First-principles data

Zn$_5$MgO$_6$ (P3m1), neutral O-site vacancy (site 6 of 6), 36-atom host supercell / PBE / average nearest-neighbor outward relaxation at the defect site: -0.069 Å / maximum host-atom displacement Δr$_{max}$: 0.307 Å
CdLi$_2$SiGe$_2$ (R3m), neutral Ge on the Si site, 24-atom host supercell / PBE / average nearest-neighbor outward relaxation at the defect site: 0.087 Å / maximum host-atom displacement Δr$_{max}$: 0.137 Å
Ti$_2$Hf$_2$CN$_3$ (R$\bar{3}$m), neutral C-site vacancy, 32-atom host supercell / PBEsol / average nearest-neighbor outward relaxation at the defect site: 0.114 Å / maximum host-atom displacement Δr$_{max}$: 0.115 Å
NiAs-type PtSb (P63/mmc), neutral Pt vacancy, 32-atom cell / PBE / average nearest-neighbor outward relaxation at the defect site: -0.052 Å / maximum host-atom displacement Δr$_{max}$: 0.191 Å
ordered Zr$_{0.5}$Ti$_{0.5}$N (P4/mmm), neutral Ti-site vacancy, 32-atom host supercell / PBEsol / average nearest-neighbor outward relaxation at the defect site: 0.122 Å / maximum host-atom displacement Δr$_{max}$: 0.122 Å
HgCd$_2$Te$_3$ (I$\bar{4}$m2), neutral Hg-site vacancy, 30-atom host supercell / PBEsol / average nearest-neighbor outward relaxation at the defect site: -0.317 Å / maximum host-atom displacement Δr$_{max}$: 0.318 Å
AlCuGe$_2$P$_4$ (I$\bar{4}$), neutral P on the Al site, 32-atom host supercell / PBE / average nearest-neighbor outward relaxation at the defect site: -0.101 Å / maximum host-atom displacement Δr$_{max}$: 0.111 Å
kotoite (Mg$_3$B$_2$O$_6$), neutral Mg-site vacancy (site 1 of 2), 44-atom host supercell / PBEsol / average nearest-neighbor outward relaxation at the defect site: 0.130 Å / maximum host-atom displacement Δr$_{max}$: 0.164 Å
ordered W$_{0.25}$Mo$_{0.75}$S$_2$ (Pmm2), neutral Mo-site vacancy (site 3 of 3), 24-atom host supercell / PBE+D3(BJ) / average nearest-neighbor outward relaxation at the defect site: -0.016 Å / maximum host-atom displacement Δr$_{max}$: 0.030 Å
In3AsSb2 (P3m1), neutral In vacancy (next to 3 As and 1 Sb), 24-atom cell / PBEsol / average nearest-neighbor outward relaxation at the defect site: -0.308 Å / maximum host-atom displacement Δr$_{max}$: 0.637 Å
ordered Ge$_{2.5}$Si$_{0.5}$N$_4$ (R$\bar{3}$m), neutral N-site vacancy (next to 4 Ge), 28-atom host supercell / PBEsol / average nearest-neighbor outward relaxation at the defect site: -0.024 Å / maximum host-atom displacement Δr$_{max}$: 0.153 Å
Sc6CdIn (P-6m2), neutral Cd-on-Sc antisite (site 2 of 2), 24-atom cell / PBEsol / average nearest-neighbor outward relaxation at the defect site: -0.013 Å / maximum host-atom displacement Δr$_{max}$: 0.082 Å
α-GeTe (R3m), neutral Te on the Ge site, 32-atom host supercell / r2SCAN / average nearest-neighbor outward relaxation at the defect site: 0.130 Å / maximum host-atom displacement Δr$_{max}$: 0.235 Å
L10 PtFe, neutral Fe on the Pt site, biaxial ε$_∥$ = +1.6% on (001), 32 atoms/cell / PBE / average nearest-neighbor outward relaxation at the defect site: -0.026 Å / maximum host-atom displacement Δr$_{max}$: 0.037 Å
Ga$_3$In$_3$PAs$_5$ (Pmm2), neutral As-site vacancy (site 1 of 3), 24-atom host supercell / r2SCAN / average nearest-neighbor outward relaxation at the defect site: -0.207 Å / maximum host-atom displacement Δr$_{max}$: 0.631 Å
ordered Hf$_{0.6}$Zr$_{0.4}$N (R$\bar{3}$m), neutral Hf-site vacancy (site 1 of 2), 40-atom host supercell / r2SCAN / average nearest-neighbor outward relaxation at the defect site: 0.120 Å / maximum host-atom displacement Δr$_{max}$: 0.121 Å
AlRu$_3$ (Fm$\bar{3}$m), neutral Ru-site vacancy (next to 8 Ru), 32-atom host supercell / LDA / average nearest-neighbor outward relaxation at the defect site: 0.004 Å / maximum host-atom displacement Δr$_{max}$: 0.048 Å
Ga5As3Sb2 (Cm), neutral Ga-on-Sb antisite (site 2 of 2), 30-atom cell / r2SCAN / average nearest-neighbor outward relaxation at the defect site: -0.159 Å / maximum host-atom displacement Δr$_{max}$: 0.181 Å
TaSnSe4 (P2/m), neutral Se vacancy (next to 1 Sn and 2 Ta), 24-atom cell / PBE+D3(BJ) / average nearest-neighbor outward relaxation at the defect site: 0.354 Å / maximum host-atom displacement Δr$_{max}$: 0.493 Å
2H-MoSe$_2$ (P6$_3$/mmc), neutral Se-site vacancy, 24-atom host supercell / PBE+D3(BJ) / average nearest-neighbor outward relaxation at the defect site: -0.046 Å / maximum host-atom displacement Δr$_{max}$: 0.055 Å
SnInPBr (R3m), neutral P-site vacancy, 28-atom host supercell / PBEsol / average nearest-neighbor outward relaxation at the defect site: -0.148 Å / maximum host-atom displacement Δr$_{max}$: 0.563 Å
PtSeTe (P3m1), neutral Te-on-Pt antisite, 27-atom cell / PBEsol / average nearest-neighbor outward relaxation at the defect site: 0.250 Å / maximum host-atom displacement Δr$_{max}$: 0.310 Å
C15 Mn$_2$Zr, neutral Mn on the Zr site, 24-atom host supercell / PBEsol / average nearest-neighbor outward relaxation at the defect site: -0.047 Å / maximum host-atom displacement Δr$_{max}$: 0.082 Å
ordered CdS$_{0.25}$Se$_{0.25}$Te$_{0.5}$ (Pm), neutral Te-site vacancy (site 1 of 2), 32-atom host supercell / PBEsol / average nearest-neighbor outward relaxation at the defect site: -0.326 Å / maximum host-atom displacement Δr$_{max}$: 0.818 Å